{"formula": "rutile tin dioxide", "case": "(Sb_Sn–In_Sn) defect complex, charge +1, spin 1/2, about Cs symmetry, nucleus: Sn with 6 O at 1.99 to 2.15 Å, 2.15 Å from the atom with the most spin", "xc": "PBEsol on HSE06 geometries", "remark": "the isotropic part lacks core polarization", "isotropic ¹¹⁹Sn hyperfine coupling a [MHz]": 126, "axial ¹¹⁹Sn hyperfine coupling b (A∥ = a + 2b) [MHz]": 2.57}